DFT results

Task: estimate the r2SCAN+rVV10 result for KLi2LaI6 (R3).
Answer: volume 38.0 Å³ per atom